First-principles data

| crystal | symmetry | case | method | calculated bandgap energy [eV] |
|---|---|---|---|---|
| Rb₂K₃AuO₂Te | Pmm2 | on the lattice of Rb2K3AgO2Te | RS-DDH | 3.5 |
| V₃PtN | Pmmm | - | MS-PBEl | 0.0 |
| ordered Sn₀.₅Ge₀.₅P₀.₅As₀.₅ | R3m | on the lattice of ZnGePAs | HSE06 | 0.0 |
| ordered Nb₀.₅Ta₀.₅Mo₂ | P3m1 | - | HSE06 | 0.0 |
| Rb₅NaH₆ | P-62m | - | HSE06 | 3.6 |
| Hf₂NbSe₂Te₄ | P3m1 | +1% uniaxial strain along [11-20] | r2SCAN+D3(BJ)-ATM | 0.0 |
| MgZnCdSe₂Te | P1 | - | vdW-DF-cx | 1.4 |
| Au4SnIn | Cmmm | - | SOGGA | 0.0 |
| Ti5Cu3 | Im-3m | - | LDA | 0.0 |
| ordered Ga₀.₅Al₀.₅S | P-6m2 | - | HSE06+D3 | 2.3 |
| ordered PtIn₀.₂Al₀.₈ | P4/mmm | on the lattice of Rh5InAl4 | HSE06 | 0.0 |
| GaAl₅P₆ | P-4m2 | - | B1WC | 2.3 |